Task: estimate the r²SCAN+D3(BJ) result for S3 Se1 V1 W1 (space group #156) ((0001) plane strained biaxially by +1%).
Answer: density of states within about 0.2 eV of the Fermi energy 0.249 states/eV per atom, spin polarization near the Fermi level -57.76 %, largest atomic spin magnetic moment 0.965 Bohr magnetons, strain-induced change in total energy 2.928 meV atom⁻¹ and average in-plane normal stress (+ tensile, − compressive) 2.435 GPa

Q: What does r2SCAN give for ordered Sr₀.₅Ca₀.₅Br (space group #166) (+1.5% [11̄00] uniaxial strain)?
A: The density of states within about 0.2 eV of the Fermi energy is 0.572 states/eV per atom, the average band velocity magnitude at EF is 3.134 10⁵ m/s, the strain-induced change in total energy is 0.457 meV atom⁻¹ and the uniaxial stress (tension positive) is 0.228 GPa.

Task: estimate the PBEsol result for MgTiPdIn (space group F-43m) (on the lattice of MgScPdIn).
Answer: density of states within about 0.2 eV of the Fermi energy 0.603 states/eV per atom, average band velocity magnitude at EF 3.533 10⁵ m/s, unscreened plasma energy averaged over polarisation directions 3.786 eV and directionally averaged resistivity–mean free path product 14.54 10⁻¹⁶ Ω m²

Task: estimate the optB88-vdW result for Ca1 Pd5 Si1 (space group #123).
Answer: density of states within about 0.2 eV of the Fermi energy 0.318 states/eV per atom

Task: estimate the HSE06 result for C1 Fe1 Y2 Zn1 (space group #123) (+3.6% strain along the [110] axis, no transverse cell relaxation).
Answer: density of states within about 0.2 eV of the Fermi energy 0.347 states/eV per atom, strain-induced change in total energy 11.66 meV atom⁻¹ and uniaxial stress (tension positive) 5.692 GPa

Task: estimate the r²SCAN-L result for NiAu5 (space group Cmmm).
Answer: density of states within about 0.2 eV of the Fermi energy 0.437 states/eV per atom

Q: What does HSE06 give for Au3 Sn1 (space group #59)?
A: The density of states within about 0.2 eV of the Fermi energy is 0.223 states/eV per atom.

Q: What does r²SCAN+SOC give for Al1 B1 N1 P1 (space group #25)?
A: The density of states within about 0.2 eV of the Fermi energy is 0.150 states/eV per atom and the average band velocity magnitude at EF is 8.993 10⁵ m/s.

Q: What does PBEsol give for TiPdNiSn (space group F-43m)?
A: The density of states within about 0.2 eV of the Fermi energy is 0.649 states/eV per atom, the average band velocity magnitude at EF is 3.229 10⁵ m/s, the c11 is 163.6 GPa, the c12 is 171.8 GPa, the c44 is 63.01 GPa and the unscreened plasma energy averaged over polarisation directions is 3.555 eV.

Task: estimate the r²SCAN+rVV10 result for As2 Co2 Zr1 (space group #139).
Answer: density of states within about 0.2 eV of the Fermi energy 0.359 states/eV per atom, spin polarization near the Fermi level -14.85 % and largest atomic spin magnetic moment 0.768 Bohr magnetons

Task: estimate the HSE06 result for TiN (space group P-6m2).
Answer: density of states within about 0.2 eV of the Fermi energy 0.124 states/eV per atom, spin polarization near the Fermi level -25.70 % and largest atomic spin magnetic moment 0.648 Bohr magnetons

Task: estimate the r2SCAN result for Cr3 N1 (space group #182) ((0001) plane strained biaxially by -4.5%, remaining dimensions unchanged).
Answer: density of states within about 0.2 eV of the Fermi energy 0.783 states/eV per atom, strain-induced change in total energy 97.88 meV atom⁻¹ and average in-plane normal stress (+ tensile, − compressive) -39.09 GPa